Formula, Space group, Theory, Lowest optical-branch frequency at the BZ center (negative for an imaginary mode) [cm-1]
GeBi2S2Te2, R3m, DFT (LDA), 39.38